Formula & Case & Functional & Remark & Base-10 logarithm of the equilibrium fractional coverage of the intact adsorbate at 250 °C, without reactions \\
\hline
hydroxylated monoclinic HfO2(-111), with 2.3 terminal OH and 2.3 bridging OH per nm² & HfCl4 adsorbed on a full inhibitor layer of butanethiol (bound by BuSH + OH* → C4H9S* + H2O; 3.8 per nm²), less one molecule per cell,, 1.31 nm² cell, gas at 10 Pa & transition-state theory on optB88-vdW//r2SCAN+rVV10 & not checked against measurements; with estimated vibrations & 0.0 \\